PBEsol on r²SCAN geometries predicts that vacancy-mediated migration of Fe in NbN (niobium nitride) (P-6m2, no. 187) (on Nb's site, paired with a vacancy of Nb) (remark: the same calculation in r2SCAN missed its lab check) has an activation energy of diffusion at a fixed vacancy concentration of 2.41 eV.

DD-r²SCAN gives the B–Al complex (B_{C}–Al_{Si}) in 4H-silicon carbide (in its lowest form at each charge) (remark: not checked against measurements) a P_min (q = -1, EF at VBM), lowest principal value of the elastic dipole tensor Pij (P > 0 for expansion) of 5.7 eV, a P2 (principal elastic dipole components ordered P1 ≤ P2 ≤ P3, positive = expansive), q = -1, EF = E_VBM of 13.4 eV and a maximum eigenvalue of the elastic dipole tensor Pij for q = -1 and EF = E_VBM (positive = expansive) of 17.8 eV.

G0W0@ωB97X-D3(BJ)//ωB97X-D3(BJ) gives gaseous NiH(dmamp) (name: (1-dimethylamino-2-methyl-2-propoxo)hydridonickel) (remark: not checked against measurements) a binding energy of the occupied level numbered 43 from the HOMO, degenerate sets counted once of 29.8 eV.

PBEsol gives amorphous Ni54Al36N10 (melt-quenched, begun with parallel moments) (remark: a learned potential made the glass) a mass per unit volume of 6.17 g/cm^3.

RPBE predicts that B diffusion in fcc Rh along the Σ3 (111) symmetric tilt grain boundary with tilt axis [1-10] (remark: the same calculation in r2SCAN missed its lab check) has a diffusion activation energy along [1-10], including any defect formation of 1.59 eV, a diffusion activation energy along [11-2], including any defect formation of 1.59 eV, an activation energy in the easiest direction minus the bulk value of -0.45 eV and a ΔQ + E_seg for the direction of lowest activation energy, with ΔQ = Qgb − Q_bulk of -0.45 eV.

HSE06 ΔSCF on r²SCAN+rVV10 geometries predicts that a C atom (bonded to 3 H and N; one of 8 alike) of intact adsorbed Hf(NMe2)4 on bare (010) face of beta-Ga2O3 (coverage 0.73 per nm²) (remark: not checked against measurements; the surface is metastable, as it has a lower form; partly dissociated, with a bond stretched by over 18%; a bond of the surface opens) has a C 1s CLS referenced to C bonded to 3 H and N in free Hf(NMe2)4, average of 8 like atoms of 0.50 eV.

HSE06 (relaxed in HSE06) + transition-state theory with r²SCAN prefactors predicts that an O vacancy in amorphous Ga-Zn oxide (Ga:Zn = 2:1) (mean over sites) (remark: a learned potential made the glass; not checked against measurements) has a log10 vacancy hopping rate [s⁻¹], lowest-Ea jump, charge +2, 100 °C of 2.8.

r2SCAN predicts that the H–P complex (H_{i}–P_{Si}) in zircon (ZrSiO4) (charge 0, Cs symmetry, local vibrational mode: the 4th highest of 5, in a phonon gap) (remark: its lab check passed, but had no case like this) has a deuterium isotopic shift Δν in the harmonic approximation (D substituted for the defect H) of -46.5 cm⁻¹ and a harmonic isotopic frequency ratio ω_H/ωD (D substituted for the H atom of the defect) of 1.060.

PBE0-D3(BJ)//ωB97X-D3(BJ) gives the gas-phase insertion Pt(CH3)2(CO)2 + SiCl2 → Pt(SiCl2CH3)(CH3)(CO)2 (remark: the same calculation in ωB97M-V missed its lab check on transition metals' reaction enthalpies) a reaction enthalpy ΔHr (298 K) of -257.6 kJ/mol.

HSE06 ΔSCF on r²SCAN geometries gives the O atom (of those within 4 Å) whose 1s level changes most at an O vacancy holding one H (charge -1; with two electrons trapped on metals) in amorphous InGaZnO4 with a low mass density of 5.53 g cm⁻³ (remark: not checked against measurements; a learned potential made the glass; some sites may ionize in a larger cell; some sites aren't minima in HSE06; some sites include a lasting rearrangement of the glass; most sites are probably less stable than at charge +1) a 1-standard-deviation spread of the O 1s XPS chemical shift over 29 sites of 0.57 eV.

LDA on r²SCAN+rVV10 geometries gives a free-standing fluorite (Fm-3m) CeO2(111) slab with 5 cation layers (with 3 × (O replaced by NH) on each face per 51 Å² cell) (remark: not checked against measurements; sensitive to the arrangement of H) a magnitude of the vacuum-level offset between the two faces of 0.00 eV.

RPBE on r²SCAN geometries predicts that vacancy-mediated migration of Y in NbC (niobium carbide) (Fm-3m, no. 225) (on Nb's site, paired with a vacancy of Nb) (remark: not checked against measurements; the ideal crystal is unstable in this method; activation energies built on it missed their lab check) has an activation energy for migration in three dimensions of 4.69 eV and a highest saddle-point energy for solute jumps, relative to the most stable solute–vacancy pair of 4.09 eV.

HSE06-D3(BJ)//r²SCAN+rVV10 predicts that the ligand transfer F* + AlH(CH3)2 → H* + AlF(CH3)2, which hands H to a top Al atom (originally bonded to 4 F and 2 O) on AlOF (amorphous) (1.39 nm² cell) (remark: r2SCAN+rVV10 missed its lab check on barriers; a higher saddle may lie on the way; a lower path may exist; one site of one small amorphous model; the barrier may be largely the molecule's release from another site; the saddle may be that of another motion; the starting site has a lower form) has a ΔE‡ relative to the adsorbed state of 1.71 eV, a ΔETS (relative to the separated reactants) of -0.30 eV and an activation energy of the reverse reaction, measured from the adsorbed products of 1.39 eV.

ωB97M-V//ωB97X-D3(BJ) predicts that the gas-phase dissociation InH(NMe2)2⁺ → InH(NMe2) + NMe2⁺ (rearranged) (remark: not checked against measurements) has a D(0 K) of 1.12 eV.

optB88-vdW//rev-vdW-DF2 predicts that the reaction Cu(hfac)(cod)* → Cu(cod)* + hfac* on Al-terminated θ-CuAl2(001) precovered with 1.6 hfac per nm² (1.83 nm² cell, cod: 1,5-cyclooctadiene, hfac: hexafluoroacetylacetonate) (remark: the same calculation in rev-vdW-DF2 missed its lab check on clean surfaces' barriers; the barrier may be far too high, as the path may not begin at the reactant's lowest pose; the surface itself rearranges; the layer rearranges into a higher form than its reference, and a lower one may exist) has an Ea,app (from the gas-phase reactant) of -2.00 eV.

binary-encounter-Bethe (BEB) theory on G0W0 levels//ωB97X-D3(BJ) predicts that gaseous SiPhF2 (name: difluoro(phenyl)silicon) (remark: not checked against measurements) has an electron energy at the peak of the ionisation cross section of 80 eV.

r2SCAN predicts that an Au dopant on a Sc site (Au_{Sc}) in ScAl (Pm-3m, no. 221) (remark: not checked against measurements) has a heat of solution of gold (references: bulk Au and bulk Sc) of 0.41 eV.

r²SCAN on HSE06 geometries gives the Zn–Ga complex (Zn_{In}–Ga_{In}) in bixbyite indium oxide (charge 0, spin 1/2, on the In site with 6 O at a mean 2.18 Å and the In site with 6 O at a mean 2.19 Å, about C1 symmetry, nucleus: In with 6 O at 2.13 to 2.21 Å, 2.21 Å from the atom with the most spin) (remark: a lower, rearranged state exists) a NQCC of ¹¹⁵In of -128 MHz and a spin-up minus spin-down electron count in the atom's Voronoi cell of -0.008 electrons.

PBEsol on HSE06 geometries predicts that the Ti–Si complex (Ti_{Al}–Si_{Al}) in wurtzite aluminum nitride (P63mc, no. 186) (charge +1, spin 1/2, about C1 symmetry, nucleus: Al with 4 N at 1.88 to 1.89 Å, 3.13 Å from the atom with the most spin) has a ²⁷Al nuclear quadrupole coupling constant (NQCC) of -1.79 MHz and a spin-up minus spin-down electron count in the atom's Voronoi cell of 0.006 electrons.

LAK on r²SCAN geometries gives orthorhombic MgZnO2 (Pmc2₁) doped with Zr at 3.12% of the Mg sites, i.e. 6.6×10²⁰ Zr per cm³ (ordered alloy, periodic array of neutral dopants, at the undoped r2SCAN lattice, no spin-orbit coupling) (remark: the same calculation in HSE06 missed its lab check) a m_opt,a of the pristine host under rigid-band electron doping to the same carrier concentration of 0.496 m0, a b-axis optical effective mass of the pure host with the Fermi level rigidly shifted to give the same electron density of 0.514 m0 and a conductivity effective mass along c (pristine host, rigid-band model, same electron density) of 0.505 m0.

harmonic transition-state theory on optB88-vdW//rev-vdW-DF2 predicts that the reaction Ir(MeCp)(cod)* → Ir(cod)* + (MeCp)* on Ir(111) precovered with 5.6 CO per nm² (1.61 nm² cell, cod: 1,5-cyclooctadiene) (remark: the same calculation in rev-vdW-DF2 missed its lab check on clean surfaces' barriers; DFT didn't follow the whole path; may be too fast, as any rise to the separated fragments isn't counted) has a log10 kf(200 °C) in s⁻¹ of 0.2, a log10 kf(300 °C) in s⁻¹ of 2.4, a log10 kf(400 °C) in s⁻¹ of 3.9 and a base-10 logarithm of the reaction probability per incident gas molecule at 300 °C, if not blocked by the layer of -5.0.

rev-vdW-DF2 gives the reaction RhCl3* → RhCl2* + Cl* on Al/Rh-terminated RhAl(110) precovered with 11.9 H per nm² (1.01 nm² cell) (remark: this method missed its lab check on clean surfaces' barriers; any barrier to entering the layer is left out) an Ea,app (from the gas-phase reactant) of -4.03 eV.

HSE06 on r²SCAN geometries gives an O atom (bonded to 1 Ga and 3 Zn; 3.18 Å from the defect) at interstitial H (charge -1; as H on metal; nearest metals Zn at 1.6 Å, Zn at 1.7 Å, Ga at 3.3 Å, Zn at 3.4 Å and Zn at 3.5 Å) in amorphous Ga-Zn-O with Ga:Zn = 1:5 (remark: such values missed their lab check; a learned potential made the glass; usually not the lowest form at this charge; includes a lasting rearrangement of the glass) a ¹⁷O quadrupolar coupling constant C_Q of 3.33 MHz.

optB88-vdW//rev-vdW-DF2 gives SiH2Cl on dmap-precovered Ni/Si-terminated NiSi(111) (1.9 dmap/nm²) (1.54 nm² cell, dmap: 1-dimethylamino-2-propoxide) (remark: the same calculation in rev-vdW-DF2 missed its lab check on clean surfaces; the layer has a lower arrangement that the search missed) an E_form (ref. SiH4(g), HCl(g), H2(g)) of -1.81 eV.

r²SCAN with semicore states gives a Ga atom (bonded to 6 O at 1.93 to 2.30 Å) in amorphous In-Ga oxide (In:Ga = 2:1) (defect-free, quenched sample 8) (remark: such values missed their lab check; a learned potential made the glass) a ⁷¹Ga quadrupolar coupling constant C_Q of 22.6 MHz.

RPBE on r²SCAN geometries predicts that vacancy-mediated migration of Bi in TaN (tantalum nitride) (P-6m2, no. 187) (on N's site, paired with a vacancy of N) (remark: not checked against measurements; a structure wasn't relaxed in its final electronic state) has a solute–vacancy binding energy (positive = attractive) of 0.53 eV.

r²SCAN molecular dynamics predicts that a recoiling B atom in BN (boron nitride) (F-43m, no. 216) (bonded to 4 N, 184-atom cell at 0 K, kicked about 3° off [111], 3° from pointing at a bonded neighbour, on a line that passes 0.1 Å from the N atom 1.6 Å ahead) has a maximum PKA displacement at a recoil energy of 42.8 eV of 0.86 Å.

collision-limit rate theory on ωB97M-V//ωB97X-D3(BJ) gives the gas-phase formation of Al(CH3O)2F and HF from Al(CH3O)F2 and CH3OH by protonolysis (remark: this method missed its lab check on rates; no saddle was found, and the real rate may be far lower; the pair may be trapped as a complex) a base-10 logarithm of an upper bound on the probability of reaction per collision (100 °C, high-pressure limit) of -7.1, a base-10 logarithm of an upper bound on the probability of reaction per collision (200 °C, high-pressure limit) of -5.9, a base-10 logarithm of an upper bound on the probability of reaction per collision (300 °C, high-pressure limit) of -5.0 and a base-10 logarithm of an upper bound on the probability of reaction per collision (400 °C, high-pressure limit) of -4.5.

r²SCAN+rVV10 on rescaled r²SCAN geometries gives Cl in an interstitial position (Cl_{i}) in NbAl3 (niobium trialuminide) (I4/mmm, no. 139) (most stable site, Cl taken from Cl2 gas) (remark: not checked against measurements) a heat of solution without zero-point correction of 5.04 eV and an energy of dissolution (r2SCAN ZPVE included) of 5.08 eV.

HSE06 on r²SCAN geometries predicts that an O atom (bonded to 1 In, 1 Ga and 1 Zn; 3.45 Å from the defect) at an O vacancy holding one H (charge -1; as H on metal; the missing O was bonded to 1 In and 2 Zn; nearest metals Zn at 1.8 Å, Zn at 2.0 Å, In at 2.1 Å, In at 3.3 Å and Ga at 3.4 Å) in a-In–Ga–Zn–O with cation ratio In:Ga:Zn = 3:1:2 (remark: such values missed their lab check; a learned potential made the glass; it may ionize in a larger cell; metals trap two of the electrons, and in HSE06 such forms are almost never as stable as charge +1) has a ¹⁷O quadrupolar coupling constant C_Q of 4.63 MHz.

r²SCAN+rVV10 gives the band of the Mo-O stretch of O bonded to Mo and two Ti (mixed with the symmetric Mo-O stretch of O bonded to Mo and Ti; one mode per cell) at the reacting site after the step MoO2Cl* → MoO2* + Cl* (earlier: MoO2Cl2 dissociates at its bond to Cl) on bare (101) facet of anatase-phase TiO2 (1.2 nm² cell) (remark: such values missed their lab check in r2SCAN+rVV10; the product may have lower forms; less sure, as it couples to atoms that were held) a harmonic frequency of 710 cm⁻¹.

binary-encounter-Bethe (BEB) theory on G0W0 levels//ωB97X-D3(BJ) predicts that gaseous V(tBu)Cl3 (name: (tert-butyl)trichlorovanadium) (remark: not checked against measurements) has a total ionisation cross section σ_ion for 70 eV electrons of 25.3 Å², a total ionisation cross section σ_ion for 100 eV electrons of 24.6 Å², a total ionisation cross section σ_ion for 200 eV electrons of 19.4 Å², a total ionisation cross section σ_ion for 500 eV electrons of 11.3 Å² and a total ionisation cross section σ_ion for 1000 eV electrons of 6.84 Å².